At the PET-OMat-S (machine-learned potential) level, VRe7 (P4/mmm) (remark: without LO-TO splitting) shows an ω_max(Γ) of 234 cm^-1.

According to MACE-MPA-0 (machine-learned potential), NaCd4Bi3 (P4/mmm, tetragonal) (remark: without LO-TO splitting) has an ω_max(Γ) of 107 cm^-1.